Simulation summary

Task: estimate the LDA result for a nanosheet of monoclinic Sc2BiSbTe6 [Pm] (layer count 1) (remark: doubtful).
Answer: ionization potential 4.9 eV

Q: What does PBEsol give for triclinic Cd2SiGePAs3 [P1]?
A: The volume is 24 Å³/atom.

Q: What does r2SCAN give for a neutral N monovacancy (next to 4 Cr, 1 Mo and 1 Ta) in tetragonal TaMo2CrN2 [P4mm] (24-atom simulation cell, with respect to the elemental phases) (remark: doubtful)?
A: The formation energy is 2.5 eV.

Q: What does HSE06 give for the (001) surface of tetragonal potassium uranate [I4/mmm] (film thickness 13.2 Å)?
A: The ionization potential is 4.8 eV.

Task: estimate the PBEsol result for orthorhombic In2GaAl2As5 [Imm2].
Answer: bulk modulus 65 GPa

Task: estimate the r2SCAN result for Se substituting for O in tetragonal BaLaO [P4/nmm] (substitution level 1/8) (remark: doubtful: a reported test of magnetic order or of stability may not show what is said of it).
Answer: change in volume per atom -1.886 %

Q: What does PBEsol give for Si substituting for Se in tetragonal CZTSe [I-42m] (substitution level 1/16)?
A: The substitution energy is 2.1 eV.

Task: estimate the PET-OMAD-S (machine-learned potential) result for Sb substituting for Bi in La3Sn4Bi [I4/mcm] (1 in 4).
Answer: substitution energy -0.5 eV

Q: What does LDA give for the (11-20) surface of CaAg2Ga [R-3m] (11.3 Å film)?
A: The density of states within about 0.2 eV of the Fermi level is 0.572 states/eV per atom.

Task: estimate the rVV10 result for a neutral Br vacancy (site 2 of 3) in TiBr2I [Amm2] (32-atom cell).
Answer: density of states within about 0.4 eV of the Fermi level 1.011 states/eV per atom

Task: estimate the AM05 result for Hg substituting for Tl in monoclinic Cs2TlAs [P2_1/m] (Hg doping level: 25%) (remark: doubtful).
Answer: net spin moment of the cell 0.000 μB and largest spin moment on one atom 0.000 μB

Task: estimate the PBEsol result for Zr substituting for La (20-fold site) in rhombohedral La3Pt8Ni [R-3m] (substitution level 1/12).
Answer: substitution energy 1.8 eV

Task: estimate the HSE06 result for Os substituting for Ru in trigonal Ta2Ru [P-3m1] (substitution level 1/12).
Answer: density of states within about 0.4 eV of the Fermi level 0.278 states/eV per atom

Task: estimate the HSE06 result for a neutral interstitial F atom in monoclinic SnGe2Si9 [Cm] (supercell of 36 atoms).
Answer: calculated widest gap near the Fermi level 0.713 eV and calculated gap between filled and empty levels 0.000 eV

Task: estimate the r2SCAN+rVV10 result for Zn substituting for Cu in La2AuCu2 [P4/mbm] (1 in 12).
Answer: density of states within about 0.4 eV of the Fermi level 0.757 states/eV per atom

Task: estimate the LDA result for tetragonal RuRh5Pd2 [I4/mmm].
Answer: density of states within about 0.4 eV of the Fermi level 1.306 states/eV per atom

Q: What does PBEsol give for the (10-10) surface of hexagonal YRu2 [P6_3/mmc] (film thickness 13.5 Å)?
A: The work function is 3.1 eV.

Task: estimate the HSE06 result for the (10-10) surface of trigonal FeCo3Pd2 [P-3m1] (film thickness 4.5 Å).
Answer: magnetic moment 1.7 μB/atom

Q: What does TPSS give for tetragonal KAuC2 [P4/mmm] (remark: doubtful: it includes the strain energy of another functional's geometry)?
A: The formation energy is 0.1 eV/atom.

Task: estimate the PET-OMat-S (machine-learned potential) result for the (001) surface of orthorhombic RuRh5Al6 [Immm] (film thickness 18.9 Å).
Answer: surface energy 1.9 J/m2

Task: estimate the PBEsol result for tetragonal NiAu2In [P4/mmm].
Answer: density of states within about 0.4 eV of the Fermi level 0.470 states/eV per atom

Q: What does HSE06 give for a neutral Zn monovacancy in rhombohedral Zn2CrAl3O8 [R-3m] (supercell of 28 atoms) (remark: doubtful)?
A: The calculated widest gap near the Fermi level is 1.401 eV.

Q: What does r2SCAN give for cubic Cd3SbBr3 [Pm-3m]?
A: The density of states within about 0.4 eV of the Fermi level is 0.154 states/eV per atom.

Q: What does optB88-vdW give for the (001) surface of orthorhombic BaCdO2 [Pnma] (film thickness 17.9 Å) (remark: doubtful: it includes the strain energy of another functional's geometry)?
A: The surface energy is 1.2 J/m2.